Calculated properties

We ran r²SCAN on OsSbO₄ [C2/c] and found that its calculated E_gap is 0.07 eV.
We ran r²SCAN on a (111)-oriented ScGe surface [Cmcm] and found that its vacuum work function is 4.15 eV.
When K₂BeSiS₄ [C2] is calculated with HSE06, the calculated smallest direct gap is 4.60 eV.
When TiO2 [Pbcn] is calculated with HSE06, the calculated smallest direct gap is 3.54 eV. Experiment gives TiO2 (anatase, I41/amd) a smallest direct gap of 3.5 eV.
We ran r²SCAN on VW₈In [I4/mmm] and found that its calculated E_gap is 0.00 eV.
When a neutral Te vacancy defect (VTe) in Ba₄Sb₂Te [Pbam] (Te-rich limit) is calculated with r2SCAN+rVV10, the E_f is 4.16 eV.
When La4ZrN5 [C2/m] is calculated with r²SCAN, the ρ is 7.01 g/cc, the formation energy with respect to competing phases is 25 meV/atom, the cohesive energy of the solid is 6.13 eV per atom and the electronic DOS g(EF) is 0.18 per eV per atom.
When ThV₂Si₂N [P4/mmm] is calculated with r²SCAN, the largest site-resolved magnetic moment is 0.66 μB, the saturation magnetization is 0.00 T, the abs((N_↑ − N_↓)/(N_↑ + N_↓)) at EF is 0.00 % and the min(E_non-FM) − EFM is -14 meV per magnetic atom.
When GeSe [Ama2] is calculated with r2SCAN+D4, the heat of formation is -0.20 eV per atom. Experiment gives GeSe (Pnma) a formation enthalpy of -50.3 kJ/mol (298.15 K, fluorine combustion calorimetry).
When a (110)-oriented Ti₄MoCo₃ surface [P4/mmm] is calculated with r²SCAN (remark: on (110), O next to Mo and Ti, H to Co and Ti), the Ea(H₂O* dissociation, r2SCAN) is 0.33 eV, the EFS(H₂O dissociation, adjacent fragments, r²SCAN) is -3.25 eV and the DFT-r2SCAN transition-state energy for bond cleavage in H₂O is -0.57 eV.
When Mg₈MoCd₈Sn₁₅As₃₂ [P4̄] is calculated with r2SCAN+rVV10, the K0 is 57 GPa.
When Zr₄Al₂N [Pmma] is calculated with PBEsol, the ρ is 5.58 g/cc, the formation energy with respect to competing phases is 185 meV/atom and the electronic DOS g(EF) is 0.69 per eV per atom.